Computed values

I4/mmm MoSi2(110) on P-4m2 Si3Ge(110) [diamond structure (100)] / r²SCAN+rVV10 (remark: this method failed a lab check: work of separation) / work of separation: 2.48 J/m²
TiAl(101)/β-gallia-structured Al2O3(100) / r²SCAN+rVV10 with HSE06 band edges / electron barrier: 2.36 eV